Task: estimate the TASK result for a tellurium-for-bromine substitution in ZrSe2Br2 (space group C2/m, no. 12) (site fraction 1/12).
Answer: net spin moment of the cell 0.996 μB and largest spin moment on one atom 0.491 μB

Q: What does LDA give for a neutral vacancy on the aluminum sublattice (site 3 of 3) in gallium aluminum phosphide (Ga2Al5P7) (space group Imm2, no. 44) (28-atom simulation cell) (remark: doubtful)?
A: The net spin moment of the cell is 1.096 μB.

Task: estimate the r2SCAN result for a neutral fluorine interstitial in SrCu2B2O6 (space group I4/mcm, no. 140) (44-atom simulation cell) (remark: not the ground state; doubtful: the moment doesn't fit the electron count, so bands are partly filled on this k-mesh).
Answer: net spin moment of the cell 7.488 μB and largest spin moment on one atom 0.799 μB

Q: What does r2SCAN give for Gd substituting for V in LaVO4 (space group P21/c) (1 in 4)?
A: The net spin moment of the cell is 5 μB and the largest spin moment on one atom is 6.609 μB.

Task: estimate the PBEsol result for a vanadium-for-titanium substitution (site 2 of 2) in TiSiC2 (space group R3m, no. 160) (site fraction 1/8) (remark: doubtful).
Answer: net spin moment of the cell 0.245 μB and largest spin moment on one atom 0.036 μB

Task: estimate the v2-sregTM result for a neutral vacancy on the rubidium sublattice in rubidium potassium platinum telluride (RbKPtTe2) (space group Imm2, no. 44) (40-atom simulation cell) (remark: doubtful).
Answer: net spin moment of the cell 0.414 μB and largest spin moment on one atom 0.054 μB

Task: estimate the AM05 result for niobium gallium selenide (NbGa5Se9) (space group P1, no. 1) (long dopant–dopant distance).
Answer: net spin moment of the cell 4 μB and largest spin moment on one atom 1.456 μB

Task: estimate the r2SCAN result for a neutral vacancy on the hafnium sublattice in lanthanum hafnium oxide (La2HfO5) (space group Cmcm, no. 63) (48-atom simulation cell).
Answer: net spin moment of the cell 4 μB and largest spin moment on one atom 0.843 μB

Q: What does r2SCAN give for a vanadium-for-ruthenium substitution in B20 ruthenium monosilicide (site fraction 1/16)?
A: The net spin moment of the cell is 3 μB and the largest spin moment on one atom is 1.756 μB.

Task: estimate the PBEsol result for a neutral vacancy on the nitrogen sublattice in GaAl4NAs4 (space group Cm, no. 8) (50-atom simulation cell).
Answer: net spin moment of the cell 0.969 μB and largest spin moment on one atom 0.042 μB

Q: What does r2SCAN+D3(BJ)-ATM give for an yttrium-for-strontium substitution in Ruddlesden-Popper distrontium titanate (site fraction 1/10) (remark: doubtful)?
A: The net spin moment of the cell is 0.111 μB and the largest spin moment on one atom is 0.018 μB.

Task: estimate the PBEsol result for a neutral H interstitial in Zn2PBr (space group I-42d) (32-atom cell).
Answer: net spin moment of the cell 0.991 μB and largest spin moment on one atom 0.210 μB